Computed values

transition-state theory on optB88-vdW//r2SCAN+rVV10 (no better than guessing on published processes) gives the initial uptake of MoCl5 after the inhibitor acetylacetone (enol) (100 Pa; a full layer wherever it stays) on bare Cu(111) versus amorphous SiO2 with 4.1 OH per nm² (precursor at 10 Pa) (remark: r2SCAN+rVV10 missed its lab check on sticking probabilities; first steps on ideal surfaces, not a film's selectivity; one patch of a glass that a learned potential made; the slab has a lower form; this approach missed its lab check on selectivity; uptake on Cu(111) may be too high; uptake on SiO2 may be too low) a log10(R_Cu(111)/R_SiO₂) for uptake at 250 °C of 0.0, a log10(R_Cu(111)/R_SiO₂) for uptake at 400 °C of 0.4 and a log10(R_Cu(111)/R_SiO₂) for uptake at 550 °C of 0.3.